DFT results

Sc2GaN3 (P-3m1) | DFT-PBEsol | lowest optical-branch frequency at the BZ center (negative for an imaginary mode): 118.6 cm⁻¹ | one-third of the trace of the high-frequency dielectric tensor: 9.704 | n_∞ (orientational average): 3.115
Cd2SnMgO4 (Pmm2) | MACE-MPA-0 (machine-learned potential) | lowest optical-branch frequency at the BZ center (negative for an imaginary mode): 53.49 cm⁻¹
Ni2GeTi (Pmmn) | MACE-MPA-0 (machine-learned potential) | lowest optical-branch frequency at the BZ center (negative for an imaginary mode): 101.8 cm⁻¹
GaAlBN3 (P3m1), 10 GPa | PET-MAD-S 1.6 (machine-learned potential) | lowest optical-branch frequency at the BZ center (negative for an imaginary mode): 147.5 cm⁻¹
WTe2, 2D sheet, in-plane strain: +2%, biaxial | DFT-PBE | lowest optical-branch frequency at the BZ center (negative for an imaginary mode): 118.6 cm⁻¹
AuCrS2 (P-3m1) | MACE-MPA-0 (machine-learned potential) | lowest optical-branch frequency at the BZ center (negative for an imaginary mode): -78.57 cm⁻¹
MgZnO2 (P3m1), ε_[0001] = -3%, uniaxial | rigid-ion Morse (force field) | lowest optical-branch frequency at the BZ center (negative for an imaginary mode): 149.2 cm⁻¹
Pb3HfTi2O9 (Cmm2) | SevenNet-0 (machine-learned potential) | lowest optical-branch frequency at the BZ center (negative for an imaginary mode): 40.72 cm⁻¹
AlB2-type HfB2 (P6/mmm), +1.6% strain along the [0001] axis, no transverse cell relaxation | MACE-MPA-0 (machine-learned potential) | lowest optical-branch frequency at the BZ center (negative for an imaginary mode): 351.6 cm⁻¹
As2S3 (C2/m) | r2SCAN+rVV10 | lowest optical-branch frequency at the BZ center (negative for an imaginary mode): 58.59 cm⁻¹
Au3Pb (Fm-3m) | DFT-PBEsol | lowest optical-branch frequency at the BZ center (negative for an imaginary mode): 73.53 cm⁻¹
CdMg3S3Te (P3m1) | PET-OMAD-S (machine-learned potential) | lowest optical-branch frequency at the BZ center (negative for an imaginary mode): 32.17 cm⁻¹